Simulation summary

Compound, System, Method, Remark, Largest free energy barrier at 25 °C measured from the reactants or any preceding minimum [kJ mol⁻¹], log10 of the pseudo-first-order Eyring rate constant per bond in s⁻¹ at 25 °C in pure water
neutral hydrolysis of the Zr–N bond of Zr(OH)₃-NHZr(OH)₃ (a model cluster for the oxidized zirconium nitride surface) in water, "3 further explicit waters, in pure water, hydrolysis", LC-ωPBE-D3(BJ)/SMD//B3LYP-D4, "this method missed its lab check; rough, as its top isn't a saddle; the metal has fewer neighbors than in many solids, so may react far more easily than its film; the metal may hold too few waters; ωB97M-V's barriers on metals are below measured ones; forms with a further bridge, which can be much lower, were left out", 56.1, 3.0